Computed values

Q: What does DFT (PBEsol) give for Al_2 cluster on the hydroxylated (-111) surface of monoclinic HfO2 with 2.3 nm⁻² terminal OH and 2.3 nm⁻² bridging OH (lowest form found, unreacted with the surface) (remark: the same calculation in r2SCAN+rVV10 missed its lab check; rests on an intact structure that is metastable against reacting with the surface)?
A: The binding energy per atom against isolated adatoms (positive if bound) is 0.08 eV, the energy to detach one atom as an isolated adatom is 0.16 eV, the energy per atom relative to the bulk metal is 1.42 eV and the binding energy per atom against free atoms (positive if bound) is 2.39 eV.